{"formula": "tetragonal Pd4Ni4Si3Ge", "sg": "I4mm", "xc": "PET-OMat-S (machine-learned potential)", "volume per atom [Å³ per atom]": 13.1}
{"formula": "Al3Ga", "sg": "Pm-3m", "xc": "AM05", "volume per atom [Å³ per atom]": 16.2}
{"formula": "cubic MgHf3C", "sg": "Pm-3m", "xc": "SCAN", "volume per atom [Å³ per atom]": 18.1}
{"formula": "tetragonal Sr2SnO4", "sg": "P42/ncm", "case": "(001) in-plane biaxial strain of +1.2%", "xc": "DFT-r2SCAN", "volume per atom [Å³ per atom]": 15.2}